At the r2SCAN level, an In atom (neighbours O at 2.02, 2.06, 2.14, 2.18 and 2.31 Å; nearest metal Ga at 3.02 Å; 4.73 Å from the defect) at an O vacancy (charge +1; the missing O was bonded to 2 Ga and 1 Zn; nearest metals Ga at 1.8 Å, Zn at 2.1 Å, Ga at 2.7 Å, Zn at 3.1 Å and Zn at 3.6 Å) in amorphous InGaZnO4 with a low mass density of 5.24 g cm⁻³ (remark: a learned potential made the glass; this form is never the stable one in HSE06) shows a l = 0 component of the spin population in the atom's PAW augmentation sphere of 0.002 electrons, a p-projected spin density integrated over the atomic PAW sphere of 0.001 electrons and a spin-up minus spin-down d occupation in the atom's PAW sphere of 0.001 electrons.